Simulation summary

CaPd6Bi (Cmmm) was studied in SevenNet-l3i5 (machine-learned potential), where its volume equals 17.7 Å³ per atom.
Within PBEsol, La$_{3}$LuSSeTe$_{2}$ (Pm) is found to have a lattice constant a of 7.359 Å, a lattice constant b of 4.207 Å, a lattice constant c of 7.538 Å, a density of 7.200 g/cm³, a mean distance to the nearest neighbour of 2.883 Å and a β of the conventional cell of 108.8 °.
Within HSE06, Co$_{3}$IrSb$_{4}$Ti$_{4}$ (P-43m) is found to have a volume of 17.0 Å³ per atom.
Within HSE06, CsN$_{4}$RbV$_{2}$ (F-43m) (-1.2% equibiaxial strain in (001)) is found to have a density of 4.504 g/cm³, a mean distance to the nearest neighbour of 2.180 Å, a shortest distance from Cs to its first shell of neighbours of 3.386 Å, a longest distance from Cs to its first shell of neighbours of 3.559 Å and a strain normal to the (001) plane of 1.477 %.